crystal & method & remark & energy of reaction with all species adsorbed separately [eV] \\
\hline
CH3CCHC(CH2)O* → CH3CCHCCH2* + O*, Al/Cu-terminated θ-CuAl2(101) & RPBE//rev-vdW-DF2 & not checked against measurements & -0.69 \\